Simulation summary

## hexagonal Ga2InN3 (No. 193)
LDA results
mean atomic volume: 16.3 A^3/atom

## tetragonal FeLi2Te2 (No. 115)
PBE results
remark: not the ground state
mean atomic volume: 25.9 A^3/atom

## tetragonal BaCaO6Ti2 (No. 121), +3.6% biaxial strain in the (100) plane
PET-MAD-S 1.6 (machine-learned potential) results
mean atomic volume: 12.7 A^3/atom

## tetragonal AlGaIn2P4 (No. 115), +0.5% biaxial strain in the (001) plane
GFN1-xTB (tight binding) results
mean atomic volume: 23.9 A^3/atom